Calculated properties

formula & system & method & remark & result \\
\hline
interstitial hydrogen in amorphous SnO2 & 156-atom model no. 6 & r²SCAN + transition-state theory & a learned potential made the glass; the activation energy is too high, to judge by measurements on In-Ga-Zn oxides & activation energy of the defect's diffusivity (charge +1, 100 to 400 °C) 1.32 eV; log10 of the diffusivity's Arrhenius prefactor in cm²/s (charge +1, 100 to 400 °C) -1.6 \\
interstitial hydrogen in amorphous indium gallium zinc oxide (In:Ga:Zn = 1:3:2) & 168-atom model no. 3 & HSE06 (relaxed in HSE06) + transition-state theory with r²SCAN prefactors & a learned potential made the glass; the activation energy is too high, to judge by measurements & activation energy of the defect's diffusivity (charge +1, 100 to 400 °C) 1.55 eV; log10 of the diffusivity's Arrhenius prefactor in cm²/s (charge +1, 100 to 400 °C) -2.3 \\
H_i in a-In-Mg-O (In:Mg = 5:1) & 145-atom model no. 2 & r²SCAN + transition-state theory & a learned potential made the glass; the activation energy is too high, to judge by measurements on In-Ga-Zn oxides & activation energy of the defect's diffusivity (charge +1, 100 to 400 °C) 1.48 eV; log10 of the diffusivity's Arrhenius prefactor in cm²/s (charge +1, 100 to 400 °C) -0.9 \\
oxygen vacancy in 5:1:3 amorphous In-Ga-Zn oxide (In:Ga:Zn cation ratio) & 168-atom model no. 2 & HSE06 + transition-state theory with r²SCAN prefactors & a learned potential made the glass; not checked against measurements; corrected for the glass's own relaxation & activation energy of the defect's diffusivity (charge +2, 100 to 400 °C) 1.30 eV; log10 of the diffusivity's Arrhenius prefactor in cm²/s (charge +2, 100 to 400 °C) -1.3 \\
oxygen vacancy in low-density amorphous InGaZnO4 (4.75 g/cm³) & 168-atom model no. 8 & DD-PBE0 + transition-state theory with r²SCAN prefactors & a learned potential made the glass; not checked against measurements; corrected for the glass's own relaxation; a lower path may be missing & activation energy of the defect's diffusivity (charge +2, 100 to 400 °C) 1.44 eV; log10 of the diffusivity's Arrhenius prefactor in cm²/s (charge +2, 100 to 400 °C) -2.7 \\
H_i in a-In-Si-O (In:Si = 5:1) & 155-atom model no. 2 & HSE06 (relaxed in HSE06) + transition-state theory with r²SCAN prefactors & a learned potential made the glass; the activation energy is too high, to judge by measurements on In-Ga-Zn oxides & activation energy of the defect's diffusivity (charge +1, 100 to 400 °C) 1.26 eV; log10 of the diffusivity's Arrhenius prefactor in cm²/s (charge +1, 100 to 400 °C) -1.4 \\
interstitial hydrogen in amorphous indium silicon zinc oxide (In:Si:Zn = 3:1:2) & 145-atom model no. 6 & DD-PBE0 + transition-state theory with r²SCAN prefactors & a learned potential made the glass; the activation energy is too high, to judge by measurements on In-Ga-Zn oxides & activation energy of the defect's diffusivity (charge +1, 100 to 400 °C) 1.08 eV; log10 of the diffusivity's Arrhenius prefactor in cm²/s (charge +1, 100 to 400 °C) -2.0 \\